First-principles data

According to HSE06, F on O's site next to interstitial H in monoclinic HfO2 (space group P21/c) (charge +1, spin 1/2, on the O site with 3 Hf at a mean 2.08 Å, about C1 symmetry, nucleus: Hf with 7 O at 2.06 to 2.25 Å, 3.2 Å from the atom with the most spin) (remark: this charge is never the stable one) has a Voronoi spin population of the atom of 0.156 electrons, a Ns↑ − Ns↓ in the atom's PAW sphere of 0.001 electrons, an atomic p spin population ρp (PAW sphere) of 0.002 electrons and an integrated d spin density inside the atomic PAW sphere of 0.129 electrons.
According to r²SCAN+rVV10, a gain peak (mostly the antisymmetric deformation of CH3 bonded to N; the 2nd highest in wavenumber of 3 such) in the infrared difference spectrum (after less before, reacting groups only, field normal to the surface, 20 cm-1 line width) of the step Hf(NEtMe)4 → Hf(NEtMe)3* + NEtMe* on bare Si(100), with buckled dimers (p(2×2)) (1.2 nm² cell) (remark: not checked against measurements; this method's intensities are noisy on Si and Ge, and weak ones by twofold or more; the product may have lower forms) has an IR intensity gain per cell, expressed as a single line of equal peak height of 9.4 km/mol.
At the r²SCAN with half a core hole level, an O atom (of a hydroxyl; neighbours In at 2.23 Å (which has 5 O), In at 2.28 Å (6 O), In at 2.52 Å (6 O); H at 0.974 Å; 0.97 Å from the defect) at interstitial H (charge +1; as a hydroxyl; nearest metals In at 2.4 Å, In at 2.6 Å, Ga at 2.9 Å, In at 3.0 Å and Ga at 3.1 Å) in InGaZnO₄ in the amorphous state (broadening = 1 eV, energy calibrated to expt. ZnO peak) (remark: not checked against measurements; a learned potential made the glass) shows a X-ray absorption cross-section σ at O K-edge peak 1 of 2 of 1.45 Mb and a σ_abs at O K-edge peak 2 of 2 of 1.03 Mb.
According to CCSD(T)//ωB97X-D3(BJ), the gas-phase dissociative electron attachment e⁻ + Si(nPr)(OMe) → Si(nPr)⁻ + OCH3 (remark: not checked against measurements) has a thermodynamic threshold (T = 0 K) of 3.83 eV.
According to HSE06-D3(BJ)//r²SCAN+rVV10, the etch step (*O)3Si(CH3) + HF(g) + NH3(g) → (*O)3SiF + CH4(g) + NH3(g) (HF replacing CH3, with NH3 as the proton's relay) on a-SiO₂ with a surface Si-CH₃ concentration of 4.1 × 10¹⁴ cm⁻² (Si site with initial Si-O bond lengths of 1.61, 1.64 and 1.66 Å and Si-C of 1.84 Å, cleavage of the 1.84 Å bond, 1.45 nm² surface cell) (remark: not checked against measurements; may include the release of crowding strain; one patch of a glass that a learned potential made; one site of one small amorphous model) has an energy of reaction for infinitely separated reactants and products of -1.55 eV, a final-state energy relative to the separated reactants (products still adsorbed) of -1.89 eV and a product desorption energy (total for both gas molecules) of 0.34 eV.
At the LDA level, Sn-doped polar orthorhombic ZrO₂ (Pca2₁) with Sn on 25% of cation sites (zero external stress, one Zr₂₄Sn₈O₆₄ SQS supercell, one domain, index 1 for the long axis and 3 for the polar axis, pointing along P relative to fluorite) (remark: not checked against measurements) shows a d33,f (clamped film, along c) of -8.07 pm/V.
At the PBEsol (partly with r²SCAN force constants) + T-matrix and Boltzmann transport level, La_{Ga} in ZB gallium(III) arsenide (neutral charge state, relaxed off-site La, defect density 1e20 cm^-3) (remark: the same calculation in r2SCAN missed its lab check; from a small supercell, whose images affect the defect strongly) shows a 200 K lattice thermal conductivity of 20.5 W/(m K), a 400 K lattice thermal conductivity of 12.4 W/(m K) and a 600 K lattice thermal conductivity of 9.07 W/(m K).
According to r²SCAN + Kubo-Greenwood on PBEsol geometries, Ir randomly substituted for Al in IrAl₃ (space group P6₃/mmc, No. 194) (6.2 defects per 100 lattice sites, i.e. 8% of the Al sublattice, static lattice, directionally averaged) (remark: not checked against measurements; the perfect host distorts too; many defects may have changed form on relaxing) has a ρ_res of 182 μΩ cm and a residual electrical resistivity normalized by defect concentration of 29 μΩ cm per % of sites.
According to ωB97M-V with measured sublimation enthalpies, the reaction Ru(acac)2(CO)2(g) + 18 N2O(g) → Ru(s) + 12 CO2(g) + 7 H2(g) + 18 N2(g) (acac: acetylacetonate) (remark: this method missed its lab check) has a ΔH_298K for the reaction of -53.44 eV.
According to r²SCAN+rVV10, the reaction Mo(CO)6 → Mo(CO)5* + CO on native copper oxide modeled as Cu₂O(100) with 5.6 bridging OH nm⁻² (in-plane cell area 1.43 nm²) has a Bader charge of the reacting O atom at the transition state of -1.16 e, a Bader charge of the reacting Mo atom at the transition state of 1.49 e and a Bader charge of the reacting C atom at the transition state of 0.92 e.
According to RPBE, Vac_{Ni} in NiSi (nickel monosilicide) (space group Pnma, No. 62) (remark: the same calculation in r2SCAN missed its lab check on diffusion in compounds; a lower path may exist) has a migration barrier along the a axis of 2.25 eV, an activation energy for diffusion along a (formation + migration), stoichiometric crystal at 300 °C of 3.47 eV, a migration barrier along b of 1.82 eV, an E_f + Em for diffusion along [010], stoichiometric crystal at 300 °C of 3.05 eV, a migration barrier along c of 2.25 eV and a defect formation energy plus migration barrier along the c axis, stoichiometric crystal at 300 °C of 3.47 eV.
At the RPBE//rev-vdW-DF2 level, the reaction Mo((CH3)3CN)(N(CH3)2)2* → Mo((CH3)3CN)(N(CH3)2)* + N(CH3)2* on Mo(111) (remark: this method puts whole depositions too far uphill) shows a ΔE_rxn (species adsorbed separately) of -0.37 eV.